Calculated properties

Compound	Symmetry	Functional	a [Å]	Cell parameter along the c axis [Å]
Co2MnFe3O8	R-3m, no. 166	PBE+U	6.017	14.81